DFT results

compound, system, functional, remark, result
the reaction MoCl4(g) + 4/3 Si3H8(g) → MoSi2(s) + 2 SiCl2(g) + 16/3 H2(g), -, rev-vdW-DF2, "this method missed its lab check, putting depositions too far uphill", "reaction energy (electronic) -1.95 eV; thermodynamic driving force as ΔG of reaction at 200 °C, each gas at 1 bar -4.74 eV; thermodynamic driving force as ΔG of reaction at 300 °C, each gas at 1 bar -5.25 eV; thermodynamic driving force as ΔG of reaction at 400 °C, each gas at 1 bar -5.77 eV"
amorphous Ta2O5 with 4.7 OH per nm², "reaction C5H13O2Si* + H2O → C5H14O3Si + H* at a full inhibitor layer of trimethoxy(propyl)silane (bound by Si(nPr)(OMe)3 + H* → SiC5H13O2* + CH4O; 1.6 per nm²), 1.27 nm² cell, gas at 10 Pa", transition-state theory on HSE06-D3(BJ)//r²SCAN+rVV10, r2SCAN+rVV10 missed its lab check on layers' densities and losses; one patch of a glass that a learned potential made; other bonds change too; the loss may only thin the layer; the slab has a lower form; with estimated vibrations, "log₁₀ of the net reaction rate per surface site (s⁻¹) at 150 °C, side reactions ignored -24.2; log₁₀ of the net reaction rate per surface site (s⁻¹) at 250 °C, side reactions ignored -19.4; log₁₀ of the net reaction rate per surface site (s⁻¹) at 350 °C, side reactions ignored -16.2; log₁₀ of the net reaction rate per surface site (s⁻¹) at 450 °C, side reactions ignored -13.8"